DFT results

formula	space group	system	experiment	method	work function [eV]
(011)-oriented Cr3B4 surface	#71	Cr termination above Cr and B	Cr3B4 (Immm): work function 3.1 eV (thermionic emission)	r2SCAN	4.15
(101)-oriented Tm3Fe4Ge4 surface	#71	Tm termination above Tm and Ge	-	r2SCAN	2.90
(100)-oriented HfP2 surface	#62	P termination above P and Hf	-	r2SCAN	4.31
(100)-oriented EuCu2Sn2 surface	#12	Eu termination above Sn	-	r2SCAN	2.43
(01-12)-oriented Zr8C5N3 surface	#166	Zr4C2N2 termination above Zr4C3N	-	r2SCAN	2.83
(103)-oriented ZrS surface	#109	Zr termination above ZrS	-	r2SCAN	3.84
(10-14)-oriented Ni2Fe3Sn(PO4)6 surface	#146	2 O termination above FeSnO2	-	r2SCAN	7.29
(131)-oriented Mo2B3 surface	#63	B termination above MoB, B and Mo	-	r2SCAN	4.83
Hf3Zr5N8	R-3m	(0001) surface, ending in half a plane of Zr over 4 N	-	r2SCAN	3.86
(101)-oriented BaNbRhAs2 surface	#119	Ba termination above Rh	-	r2SCAN	1.76
(01-12)-oriented MnNi3Al2 surface	#164	MnNi3Al2 termination above MnNi3Al2	-	r2SCAN	4.73
(001)-oriented Cu2ZnGeTe4 surface	#82	half a layer of Te termination above CuZn	-	r2SCAN+rVV10	4.04
ZrAl8C7	R-3m	(10-11) surface, ending in Al over C, Al, Al, C, Al, C, Al, C, Al and C	-	r2SCAN	4.22
Y3GaS	Cmcm	(001) surface, ending in YGa over Y	-	r2SCAN+rVV10	3.15
Ca8Al3	P-1	(010) surface, ending in half a plane of Ca over Ca2Al	-	r2SCAN	2.79
(001)-oriented HfNiCuSi2 surface	#119	NiCu termination above Si	-	r2SCAN	4.66
(100)-oriented ordered Na5.5Li2.5Ba7N3 surface	#216	N termination above 4 Ba	-	r2SCAN	2.10
Ti4NiPd	P4/mmm	(001) surface, ending in Pd over Ti	-	r2SCAN	4.66
CoN	F-43m	(111) surface, ending in Co over N	-	r2SCAN	4.46
Ce3AlC	Pm-3m	(111) surface, ending in half a plane of C over Ce3Al	-	r2SCAN	3.24
(31-2)-oriented Sc4Te4Se surface	#12	Sc termination above Sc2Te4Se	-	r2SCAN+rVV10	3.82
AuBe5-type ZrNi5	F-43m	(100) surface, ending in Ni over 2 Ni	-	r2SCAN	4.68
(20-23)-oriented ErZnTl surface	#194	half a layer of Er termination above Zn	-	r2SCAN	3.67
(10-11)-oriented CoNi3 surface	#166	half a layer of Ni termination above Ni and Co	-	r2SCAN	4.70
(10-11)-oriented CeB2C surface	#166	half a layer of B2C termination above Ce	-	r2SCAN	3.23
(10-11)-oriented ZrCo3B2 surface	#166	Co termination above 2 B	-	r2SCAN	4.49
(100)-oriented SrMg2Ag surface	#63	SrMg2Ag termination above SrMg2Ag	-	r2SCAN	3.14
(001)-oriented NbSe3 surface	#11	half a layer of Se termination above Nb, Se, Se, Se, 2 Se, Nb, Nb, 2 Se, Se, Se, Se, Se, Nb, Nb, 2 Se and Se	-	r2SCAN+rVV10	5.71
(100)-oriented L12 NiPt3 surface	-	2 Pt termination above NiPt	-	r2SCAN	5.61
(100)-oriented WN surface	#221	WN2 termination above W2N	WN (phase not stated): work function 5 eV	r2SCAN	4.68
(101)-oriented AgNTe2 surface	#65	2 Te termination above 2 Ag	-	r2SCAN+rVV10	4.82
(001)-oriented Fe6AlSi surface	#123	FeAl termination above 2 Fe	-	r2SCAN	4.59